Calculated properties

Crystal & Case & Functional & Remark & Quadrupole coupling C_Q of ¹⁷O [MHz] \\
\hline
a-InGaZnO4 obtained at a quenching rate of 3 K ps⁻¹ & O atom (bonded to 1 In, 1 Ga and 1 Zn; 3.18 Å from the defect) at an O vacancy (charge +2; the missing O was bonded to 3 In and 1 Zn; nearest metals In at 2.2 Å, In at 2.3 Å, In at 2.6 Å, Zn at 2.7 Å and Ga at 3.1 Å) & LAK on r2SCAN geometries & such values missed their lab check; a learned potential made the glass & 3.98 \\